{"compound": "Ca5Mn8O13", "space_group": "R3m", "method": "r2SCAN+U shifted to the HSE06 gap", "direct absorption onset at α = 1 μm⁻¹ [eV]": 3.90, "calculated absorption edge offset above Eg [eV]": 0.78, "direct absorption onset at α = 10 μm⁻¹ [eV]": 4.91, "direct contribution to the absorption coefficient at 589 nm [per μm]": 0.00, "ideal PCE at 0.5 μm absorber thickness (direct transitions only) [%]": 0.7}